Formula & Symmetry & Case & Functional & Remark & Ionization potential [eV] \\
\hline
Ca$_{2}$WO$_{5}$ & C2 & (001) face, 21.5 Å film & PBEsol & - & 5.34 \\
CsInBr3 & R-3 & (10-10) surface, 9.4 Å film & r2SCAN & - & 5.78 \\
KCO$_{2}$H & Cmcm & (010) face, 10.2 Å film & PBEsol & - & 6.22 \\
W$_{2}$Mo$_{3}$S$_{9}$Se & Cm & 2D sheet, 2 layers & TASK & doubtful & 5.27 \\
Al$_{2}$PAs & I$\bar{4}$2d & (110) face, 3.9 Å film & HLE16 & - & 7.11 \\
CuZn$_{2}$P$_{2}$O$_{8}$ & P$\bar{1}$ & (001) face, 12.3 Å film & vdW-DF-C09 & - & 7.13 \\
CdZn$_{3}$S$_{2}$Te$_{2}$ & P3m1 & (11$\bar{2}$0) face, 10.3 Å film & HISS+SOC & - & 5.92 \\
Sr$_{2}$SbSnP & P2$_{1}$/m & (010) face, 4.4 Å film & optB88-vdW & - & 4.06 \\